## bromellite (beryllia), point defect B_O
DD-RSH-CAM results
remark: this charge state isn't settled
B–Be nearest-neighbour bond length for charge -1: 1.77 Å
displacement of B from the lattice site in charge state -1: 0.01 Å
B–Be nearest-neighbour bond length for charge -2: 1.74 Å
displacement of B from the lattice site in charge state -2: 0.07 Å
B–Be nearest-neighbour bond length for charge -3: 1.70 Å
displacement of B from the lattice site in charge state -3: 0.22 Å